- Ir grain-boundary diffusion in the (10-11)[1-210] symmetric tilt GB of HCP Ru: r2SCAN (remark: this method missed its lab check) migration barrier of the Ir_Ru–V_Ru complex in the [1-210] direction 1.97 eV, migration barrier of the Ir_Ru–V_Ru complex in the [10-1-2] direction 2.72 eV